Simulation summary

At the r²SCAN level, the scandium hafnium titanium nitride ScHf<sub>2</sub>Ti<sub>5</sub>N<sub>8</sub> (I4/mmm, tetragonal) shows a least plasma energy over polarisations of 6.25 eV, a share of sunlight that a flat surface absorbs of 26 %, a plasmonic quality −ε1/ε2 at 633 nm of 3.03, a reflectance at 633 nm of 82 %, a contrast of the reflectance between polarisations at 633 nm of 7 points and a ratio of the second-greatest to the greatest of the three principal plasma energies of 1. According to HSE, rhombohedral perovskite AlBiO<sub>3</sub> has a static dielectric constant of 41.4. In experiments on AlBiO3 (R3c), the static permittivity is 94.2 (rhombohedral, ceramic, 298 K). At the r²SCAN level, Cu2ZrS3 (Pmma) shows an electron mass in the lightest direction of 0.40 mₑ, an electron mass in the heaviest direction of 1.11 mₑ, a density-of-states mass of the electrons of 0.52 mₑ, an electrons' distance to the next band at their edge of 0.36 eV, an electrons' least distance to the next band, among the states near their edge of 0.21 eV and a distance from the electrons' edge to the other spin's of 0.00 eV. According to r2SCAN+rVV10, BrK<sub>3</sub>S (Pm-3m, cubic) has a volume of 41.3 Å³/atom.